Within r2SCAN+U+rVV10, CrI₂Br (space group C2/m) is found to have a formation energy of -0.70 eV atom⁻¹. Within r2SCAN meta-GGA, PrNi₅Sn (space group P6₃/mmc) is found to have a formation energy of -0.28 eV atom⁻¹. Within r2SCAN meta-GGA, GaNbS₂ (space group P6̄m2) is found to have a formation energy of -0.91 eV atom⁻¹. ScPTe (space group Pnma) was studied in r2SCAN meta-GGA, where its formation energy equals -1.08 eV atom⁻¹. NiPdGa (space group Cm) was studied in r2SCAN meta-GGA, where its formation energy equals -0.42 eV atom⁻¹. Within r2SCAN+U+rVV10, CsUVCl6 (space group P312) is found to have a formation energy of -2.01 eV atom⁻¹. Within r2SCAN+U, FePO₄ (space group P1̄) is found to have a formation energy of -2.20 eV atom⁻¹. Experimentally, FePO4 (phase not stated) has a formation enthalpy of -1297 kJ/mol, or -2.24 eV/atom. Within r2SCAN meta-GGA, Ta₄Nb₄Ru (space group I4/mmm) is found to have a formation energy of -0.17 eV atom⁻¹. Within r2SCAN+rVV10, CsScInTe₃ (space group P2₁/m) is found to have a formation energy of -1.10 eV atom⁻¹. Within r2SCAN meta-GGA, ZrRhZn₄ (space group F4̄3m) is found to have a formation energy of -0.37 eV atom⁻¹. Ni8ZnSi2 (space group Immm) was studied in r2SCAN meta-GGA, where its formation energy equals -0.32 eV atom⁻¹. Within r2SCAN meta-GGA, Hf₂Pd₃Cu (space group P4mm) is found to have a formation energy of -0.70 eV atom⁻¹. SrZn2N2 (space group C2/m) was studied in r2SCAN meta-GGA, where its formation energy equals -0.40 eV atom⁻¹. Pd₃Bi₄ (space group C2/m) was studied in r2SCAN meta-GGA, where its formation energy equals -0.24 eV atom⁻¹. CuScSnS₃ (space group Cmc2₁) was studied in r2SCAN meta-GGA, where its formation energy equals -1.13 eV atom⁻¹. NbZn15 (space group P-6m2) was studied in r2SCAN meta-GGA, where its formation energy equals 0.00 eV atom⁻¹. NaBeTiTe₃ (space group P2₁/m) was studied in r2SCAN+rVV10, where its formation energy equals -0.75 eV atom⁻¹. Within r2SCAN meta-GGA, Y4InAl3 (space group P4/mmm) is found to have a formation energy of -0.48 eV atom⁻¹. CuPuBr₆ (space group C2/m) was studied in r2SCAN+rVV10, where its formation energy equals -1.11 eV atom⁻¹. Co₆AlSi (space group P4/mmm) was studied in r2SCAN meta-GGA, where its formation energy equals -0.24 eV atom⁻¹. Within r2SCAN meta-GGA, K₄V(CN)₆ (space group P2₁/c) is found to have a formation energy of -0.39 eV atom⁻¹. MnPd₇ (space group Cmmm) was studied in r2SCAN meta-GGA, where its formation energy equals -0.19 eV atom⁻¹. Cs2MgSiS4 (space group Fddd) was studied in r2SCAN+rVV10, where its formation energy equals -1.41 eV atom⁻¹. Within r2SCAN meta-GGA, Zn₂GaAl₉ (space group P4/mmm) is found to have a formation energy of 0.05 eV atom⁻¹.